DFT results

r²SCAN predicts that ZrTaC2 (R-3m) has a formation enthalpy of -0.90 eV/atom.
r2SCAN+U predicts that Ba4MnO5 (P-1, triclinic) has a formation enthalpy of -2.65 eV/atom.
PBE predicts that AlBO4Sr (Cc, monoclinic) has a formation enthalpy of -2.84 eV/atom.
Experiment gives MgF2 (P42/mnm) a formation enthalpy of -1123.4 kJ/mol (298 K). PBE predicts that MgF2 (magnesium difluoride) (R-3m, rhombohedral) (treated as non-magnetic) has a formation enthalpy of -3.42 eV/atom.
PBE predicts that Ge6Lu4Ru7 (Im-3m, cubic) has a formation enthalpy of -0.58 eV/atom.
PBE predicts that AlBeF6K (F-43m, cubic) has a formation enthalpy of -3.10 eV/atom.
PBE predicts that chalcopyrite As2BeSi (I-42d, tetragonal) has a formation enthalpy of -0.22 eV/atom.
Measurements on MgSiO3 (I41/a) find a formation enthalpy of -1516 kJ/mol (majorite, 298 K). r²SCAN gives tetragonal magnesium metasilicate garnet a formation enthalpy of -2.99 eV/atom.
As measured, U2N3 (Ia-3) has a formation enthalpy of -169.4 kcal/mol, or -1.469 eV/atom (298 K, dissociation pressure). r²SCAN gives β-diuranium trinitride a formation enthalpy of -1.64 eV/atom.
r2SCAN+U predicts that CrFO3W (C2, monoclinic) has a formation enthalpy of -2.28 eV/atom.
r²SCAN predicts that Au2Mn6Pd (Immm, orthorhombic) has a formation enthalpy of -0.34 eV/atom.
Measurements on Cl3CrK (phase not stated) find a formation enthalpy of -203.7 kcal/mol, or -1.767 eV/atom. r2SCAN+U gives Cl3CrK (C2/c, monoclinic) a formation enthalpy of -1.72 eV/atom.
r²SCAN gives Sr3WO6 (tristrontium tungstate) (R-3, rhombohedral) a formation enthalpy of -2.97 eV/atom.
r²SCAN gives zircon-type GeO4Pa a formation enthalpy of -2.80 eV/atom.
r2SCAN+U+rVV10 gives orthorhombic perovskite sodium trifluoromanganate a formation enthalpy of -2.97 eV/atom.
r2SCAN+rVV10 gives AgF7W (R3, rhombohedral) a formation enthalpy of -2.52 eV/atom.
HSEsol predicts that Br4LaRb (R-3m, rhombohedral) has a formation enthalpy of -2.11 eV/atom.
r2SCAN+rVV10 gives ordered RbTa0.5Nb0.5Se3 (Cm, monoclinic) a formation enthalpy of -1.13 eV/atom.
r2SCAN+rVV10 predicts that CuHgO2 (P2_1/c, monoclinic) has a formation enthalpy of -0.59 eV/atom.
r2SCANh gives HfW2O8 (hafnium tungstate) (P-3m1, trigonal) a formation enthalpy of -2.66 eV/atom.
r²SCAN gives NaCuFe4O8 (R3m) a formation enthalpy of -1.43 eV/atom.
r2SCAN+U predicts that RuV3O8 (C2/m) has a formation enthalpy of -2.15 eV/atom.
r²SCAN gives Mo2Rh6WZn (P2_1/m, monoclinic) (treated as non-magnetic) a formation enthalpy of -0.23 eV/atom.
PBE predicts that Lu2PuY2 (R-3m, rhombohedral) has a formation enthalpy of 0.05 eV/atom.